Computed values

Experiment gives Nb3FeS6 (P6322) an ordered moment of 3.8 μB (for Fe, 4.2 K). Calculations on edgarite (Nb$_{3}$FeS$_{6}$) with HSE06 (remark: doubtful: the cells may be in different spin or electronic states, so their differences needn't come from the stated change) yield a largest spin moment on one atom of 3.686 μB. With r2SCAN, we obtain for a neutral Co-on-Ge antisite in SrCo2GeN (Cmcm) (30-atom cell) (remark: doubtful) a mean outward shift of the defect site's first shell of neighbours of -0.043 Å and a largest shift of a host atom of 0.076 Å. With PBEsol, we obtain for the (110) facet of cubic PtZnIn (F-43m) (t$_{film}$ = 10.9 Å) a work function of 4.40 eV. With HSE06, we obtain for $\mathrm{In_{Ir}}^{0}$ in hexagonal SrIr$_{2}$In$_{9}$ (P6/mmm) (36-site supercell) a density of states within about 0.4 eV of the Fermi level of 0.284 states/eV per atom. With optB88-vdW, we obtain for orthorhombic Sr$_{2}$Pt$_{3}$ZnGe$_{4}$ (C222) a density of states within about 0.4 eV of the Fermi level of 0.425 states/eV per atom. With r2SCAN+D3(BJ), we obtain for the (100) facet of tetragonal Cs$_{2}$TlVSe$_{4}$ (I-42m) (t$_{film}$ = 4.2 Å) a surface energy of 0.28 J/m2. With PBEsol, we obtain for $\mathrm{V_{N}}^{0}$ in NaCl-type NpN (32-atom supercell, N-rich conditions) (remark: doubtful) a formation energy of 3.83 eV. With BEEF-vdW, we obtain for $\mathrm{B_{i}}^{0}$ in monoclinic Ba$_{3}$Au$_{2}$In$_{7}$ (C2/m) (36-site supercell) a density of states within about 0.4 eV of the Fermi level of 0.464 states/eV per atom. With mBJ, we obtain for $\mathrm{Au_{Mg}}$ (site 2 of 2) in β-MgMoO$_{4}$ (C2/m) (on 1 of 4 sublattice sites) a net spin moment of the cell of 1 μB and a largest spin moment on one atom of 0.597 μB. With r2SCAN, we obtain for $\mathrm{W_{Al}}$ in cubic MnAl (Pm-3m) (doped with 12.5% tungsten) a density of states within about 0.4 eV of the Fermi level of 0.549 states/eV per atom, a spin polarisation near the Fermi level of -32.85 %, a net spin moment of the cell of 25.53 μB and a largest spin moment on one atom of 3.433 μB. Calculations on HfTa4Nb2C7 (P-1) with r2SCAN yield a density of states within about 0.4 eV of the Fermi level of 0.286 states/eV per atom. Calculations on Rh3Al (I4/mmm) with r2SCAN yield a density of states within about 0.2 eV of the Fermi level of 0.776 states/eV per atom and a mean Fermi velocity of 2.292 10⁵ m/s.